Simulation summary

Task: estimate the r²SCAN+rVV10 result for GdPuCl6 (C2).
Answer: electron density-of-states effective mass 18 m_e, effective density of states at the conduction band edge at 300 K 2e+21 cm⁻³, energy separation to the next conduction band of the same spin 0.04 eV, separation between the spin-up and spin-down conduction band minima 1.47 eV, valence band DOS mass 21 m_e and effective density of states in the valence band at 300 K 2.4e+21 cm⁻³

Task: estimate the DFT (r2SCAN) result for RbK(OH)Cl (P21/m, monoclinic).
Answer: electron density-of-states effective mass 0.45 m_e, effective density of states at the conduction band edge at 300 K 7.6e+18 cm⁻³, energy difference between the first and second conduction bands 1.58 eV, effective mass of holes 25 m_e, valence band DOS mass 31 m_e and effective density of states in the valence band at 300 K 4.4e+21 cm⁻³

Q: What does DFT (r2SCAN) give for CsErP2O7 (P21/c, monoclinic)?
A: The electron density-of-states effective mass is 0.50 m_e, the effective density of states at the conduction band edge at 300 K is 8.9e+18 cm⁻³, the energy difference between the first and second conduction bands is 0.97 eV, the effective mass of holes is 13 m_e, the valence band DOS mass is 11 m_e and the effective density of states in the valence band at 300 K is 8.9e+20 cm⁻³.

Task: estimate the r²SCAN+U result for RaV2(P2O7)2 (P-1, triclinic).
Answer: electron density-of-states effective mass 12 m_e, effective density of states at the conduction band edge at 300 K 1.1e+21 cm⁻³, energy separation to the next conduction band of the same spin 0.00 eV, separation between the spin-up and spin-down conduction band minima 1.27 eV, effective mass of holes 4.8 m_e and valence band DOS mass 4.6 m_e

Task: estimate the DFT (r2SCAN) result for Cu6Zn3As4S12 (R3).
Answer: electron density-of-states effective mass 1.2 m_e, effective density of states at the conduction band edge at 300 K 3.3e+19 cm⁻³, energy difference between the first and second conduction bands 0.34 eV, effective mass of holes 0.77 m_e, valence band DOS mass 1.6 m_e and effective density of states in the valence band at 300 K 5e+19 cm⁻³

Task: estimate the r²SCAN+U result for BiMnO(PO4) (P-1, triclinic).
Answer: electron density-of-states effective mass 1.9 m_e, effective density of states at the conduction band edge at 300 K 6.5e+19 cm⁻³, energy separation to the next conduction band of the same spin 0.06 eV, effective mass of holes 16 m_e, valence band DOS mass 18 m_e and effective density of states in the valence band at 300 K 1.9e+21 cm⁻³

Task: estimate the DFT (r2SCAN) result for AcZnAsO (P4/nmm, tetragonal).
Answer: electron density-of-states effective mass 0.34 m_e, effective density of states at the conduction band edge at 300 K 4.9e+18 cm⁻³, energy difference between the first and second conduction bands 0.86 eV, effective mass of holes 0.45 m_e, valence band DOS mass 1.7 m_e and effective density of states in the valence band at 300 K 5.5e+19 cm⁻³

Q: What does DFT (r2SCAN) give for Ag3ClF4 (Cc)?
A: The electron density-of-states effective mass is 3.2 m_e, the effective density of states at the conduction band edge at 300 K is 1.5e+20 cm⁻³, the energy separation to the next conduction band of the same spin is 0.04 eV, the separation between the spin-up and spin-down conduction band minima is 0.09 eV, the effective mass of holes is 1.8 m_e and the valence band DOS mass is 3.1 m_e.

Task: estimate the r²SCAN+rVV10 result for Rb2CuSbCl6 (Fm-3m).
Answer: electron density-of-states effective mass 0.95 m_e, effective density of states at the conduction band edge at 300 K 2.3e+19 cm⁻³, energy difference between the first and second conduction bands 1.96 eV, effective mass of holes 0.43 m_e, valence band DOS mass 1.1 m_e and effective density of states in the valence band at 300 K 3.1e+19 cm⁻³

Task: estimate the r²SCAN+rVV10 result for RbPdUS3 (Cmcm, orthorhombic).
Answer: electron density-of-states effective mass 11 m_e, effective density of states at the conduction band edge at 300 K 9.6e+20 cm⁻³, energy separation to the next conduction band of the same spin 0.00 eV, effective mass of holes 2.3 m_e, valence band DOS mass 6.2 m_e and effective density of states in the valence band at 300 K 3.8e+20 cm⁻³

Task: estimate the r²SCAN+rVV10 result for C7H2Cl3N (P21/c, monoclinic).
Answer: electron density-of-states effective mass 7.1 m_e, effective density of states at the conduction band edge at 300 K 4.8e+20 cm⁻³, energy difference between the first and second conduction bands 0.00 eV, effective mass of holes 3.1 m_e, valence band DOS mass 6.1 m_e and effective density of states in the valence band at 300 K 3.7e+20 cm⁻³

Q: What does DFT (r2SCAN) give for YPd2F11 (I4/mcm, tetragonal)?
A: The electron density-of-states effective mass is 1.5 m_e, the effective density of states at the conduction band edge at 300 K is 4.7e+19 cm⁻³, the energy difference between the first and second conduction bands is 0.00 eV, the effective mass of holes is 3.8 m_e, the valence band DOS mass is 4.4 m_e and the effective density of states in the valence band at 300 K is 2.3e+20 cm⁻³.

Task: estimate the r²SCAN+rVV10 result for KGaSe3 (P1, triclinic).
Answer: electron density-of-states effective mass 1.9 m_e, effective density of states at the conduction band edge at 300 K 6.3e+19 cm⁻³, energy difference between the first and second conduction bands 0.33 eV, effective mass of holes 2.1 m_e, valence band DOS mass 3.0 m_e and effective density of states in the valence band at 300 K 1.3e+20 cm⁻³

Task: estimate the r²SCAN+rVV10 result for Rb3GdI4Br2 (C2, monoclinic).
Answer: electron density-of-states effective mass 25 m_e, effective density of states at the conduction band edge at 300 K 3.1e+21 cm⁻³, energy separation to the next conduction band of the same spin 0.04 eV, separation between the spin-up and spin-down conduction band minima 1.00 eV, effective mass of holes 5.2 m_e and valence band DOS mass 5.4 m_e

Task: estimate the DFT (r2SCAN) result for K3ZnF5 (I4/mcm).
Answer: electron density-of-states effective mass 0.63 m_e, effective density of states at the conduction band edge at 300 K 1.2e+19 cm⁻³, energy difference between the first and second conduction bands 1.85 eV, effective mass of holes 7.1 m_e, valence band DOS mass 23 m_e and effective density of states in the valence band at 300 K 2.8e+21 cm⁻³

Q: What does r²SCAN+U give for Co3CrO8 (Cc)?
A: The electron density-of-states effective mass is 6.2 m_e, the effective density of states at the conduction band edge at 300 K is 3.8e+20 cm⁻³, the energy separation to the next conduction band of the same spin is 0.55 eV, the effective mass of holes is 4.5 m_e, the valence band DOS mass is 6.0 m_e and the effective density of states in the valence band at 300 K is 3.7e+20 cm⁻³.

Task: estimate the DFT (r2SCAN) result for NaCd2GaS4 (I-42m, tetragonal).
Answer: electron density-of-states effective mass 0.22 m_e, effective density of states at the conduction band edge at 300 K 2.5e+18 cm⁻³, energy difference between the first and second conduction bands 1.71 eV, effective mass of holes 0.84 m_e, valence band DOS mass 0.81 m_e and effective density of states in the valence band at 300 K 1.8e+19 cm⁻³

Task: estimate the r²SCAN+U result for KMnO2 (P21/m, monoclinic).
Answer: electron density-of-states effective mass 2.7 m_e, effective density of states at the conduction band edge at 300 K 1.1e+20 cm⁻³, energy separation to the next conduction band of the same spin 0.04 eV, separation between the spin-up and spin-down conduction band minima 0.02 eV, effective mass of holes 22 m_e and valence band DOS mass 12 m_e

Q: What does DFT (r2SCAN) give for La2Pt2O5 (P42/m, tetragonal)?
A: The electron density-of-states effective mass is 1.3 m_e, the effective density of states at the conduction band edge at 300 K is 3.6e+19 cm⁻³, the energy difference between the first and second conduction bands is 0.67 eV, the effective mass of holes is 5.0 m_e, the valence band DOS mass is 7.7 m_e and the effective density of states in the valence band at 300 K is 5.4e+20 cm⁻³.

Q: What does r²SCAN+rVV10 give for Ba5Cd2Sb4O2 (C2/m)?
A: The electron density-of-states effective mass is 0.62 m_e, the effective density of states at the conduction band edge at 300 K is 1.2e+19 cm⁻³, the energy difference between the first and second conduction bands is 0.84 eV, the effective mass of holes is 0.33 m_e, the valence band DOS mass is 0.58 m_e and the effective density of states in the valence band at 300 K is 1.1e+19 cm⁻³.

Q: What does r²SCAN+rVV10 give for Fr2LiGdAt6 (Fm-3m, cubic)?
A: The electron density-of-states effective mass is 27 m_e, the effective density of states at the conduction band edge at 300 K is 3.4e+21 cm⁻³, the energy separation to the next conduction band of the same spin is 0.04 eV, the effective mass of holes is 1.0 m_e, the valence band DOS mass is 4.2 m_e and the effective density of states in the valence band at 300 K is 2.2e+20 cm⁻³.

Task: estimate the DFT (r2SCAN) result for Ra2Sn (Fm-3m, cubic).
Answer: electron density-of-states effective mass 0.20 m_e, effective density of states at the conduction band edge at 300 K 2.2e+18 cm⁻³, energy difference between the first and second conduction bands 0.67 eV, effective mass of holes 0.92 m_e, valence band DOS mass 3.3 m_e and effective density of states in the valence band at 300 K 1.5e+20 cm⁻³

Task: estimate the r²SCAN+rVV10 result for Na2PuSbSe4 (P2/m).
Answer: electron density-of-states effective mass 8.1 m_e, effective density of states at the conduction band edge at 300 K 5.8e+20 cm⁻³, energy separation to the next conduction band of the same spin 0.00 eV, separation between the spin-up and spin-down conduction band minima 0.16 eV, effective mass of holes 14 m_e and valence band DOS mass 5.7 m_e

Task: estimate the r²SCAN+U result for FeTi3Sb2(PO4)6 (R3, rhombohedral).
Answer: electron density-of-states effective mass 18 m_e, effective density of states at the conduction band edge at 300 K 1.9e+21 cm⁻³, energy separation to the next conduction band of the same spin 0.00 eV, separation between the spin-up and spin-down conduction band minima 0.05 eV, valence band DOS mass 12 m_e and effective density of states in the valence band at 300 K 1e+21 cm⁻³